Simulation summary

r2SCAN+rVV10 gives wurtzite GaN with Ca on 4.17% of the cation sites and Si on 4.17% of the cation sites (stress-free, one quasi-random Ga44Ca2Si2N48 cell) (remark: not checked against measurements) a lattice constant a of 3.189 Å and a lattice constant c of 5.188 Å.
HSE gives a hafnium-on-aluminum substitution in sapphire (aluminum(III) oxide) (total magnetic moment 0 μB for q = -1 and 1 μB for q = -2) a transition level above valence band (-1/-2) of 7.96 eV and a transition level below conduction band (-1/-2) of 0.15 eV.
r2SCAN+rVV10//rev-vdW-DF2 gives the bond scission of adsorbed CH<sub>2</sub>N that gives HCN* and H* on ruthenium (0001) (remark: not checked against measurements) a reaction energy (each species adsorbed separately) of 0.05 eV.
binary-encounter-Bethe (BEB) theory on Hartree-Fock orbitals with an ωB97M-V threshold gives gaseous HfCl(OH)2 (name: chlorodihydroxohafnium) (remark: not checked against measurements; Hartree-Fock's electronic state may differ from DFT's) a total electron-impact ionization cross section at 50 eV of 10.2 Å², a total electron-impact ionization cross section at 70 eV of 10.9 Å², a total electron-impact ionization cross section at 100 eV of 10.7 Å², a total electron-impact ionization cross section at 200 eV of 8.66 Å², a total electron-impact ionization cross section at 500 eV of 5.20 Å² and a total electron-impact ionization cross section at 1000 eV of 3.18 Å².
optB88-vdW//rev-vdW-DF2 predicts that MoH2Cp2 adsorbed on Si-terminated hexagonal MoSi2(10-11) (remark: the same calculation in rev-vdW-DF2 missed its lab check) has an adsorption energy (negative if bound) of -1.34 eV and a formation energy (against Mo(s), CH4(g) and H2(g)) of 10.44 eV.
r2SCAN ΔSCF on HSE06 geometries gives a C atom (bonded to 1 C at 1.57 Å and 3 Si at 1.94 to 1.95 Å; 1.7 Å from the defect's centre; 3.2 Å into the 4H-SiC from the interface at the C face (000-1) of 4H-SiC) at a Si vacancy (charge +1; spin moment 1 μB; 3.9 Å into the 4H-SiC from the interface at the C face (000-1) of 4H-SiC) in a stack of SiO<sub>2</sub> on the {0001} faces of 4H-SiC (structural model 4) (remark: atoms' shifts narrowly missed their lab check; one small model of the interface; the mean of any spin-split line; atoms move off their sites) a core-level C 1s binding-energy shift (relative to the mean line inside the 4H-SiC without the defect) of 1.22 eV.
r2SCAN+rVV10 predicts that the etch step (*NH)2(*O)SiF + HCl(g) → (*NH)(*O)SiClF + *NH2 (HCl breaking the Si-N back bond) on amorphous Si2N2O with 1.7 NH2, 3.4 OH and 3.4 NH per nm² (at the Si that starts bonded to F at 1.59, O at 1.64, N at 1.69 and N at 1.71 Å, whose 1.71 Å bond breaks, 1.18 nm² cell) (remark: one patch of a glass that a learned potential made; one site of one small amorphous model; the saddle covers only a later part of the step; the surface is metastable, as it has a lower form; so low a frequency is only rough) has a lower bound on the transition state's imaginary frequency of 26 cm-1.
TASK on r2SCAN geometries predicts that R3m-phase InGaZnO<sub>4</sub> doped on the Zn site at Nb/(Nb + Zn) = 25 at.% (3.1×10²¹ Nb atoms/cm³) (gallium and zinc occupying different crystal layers, neutral dopant superlattice, r2SCAN cell parameters of the undoped host, SOC excluded) (remark: not checked against measurements) has a Fermi level above the conduction band edge of 1.875 eV.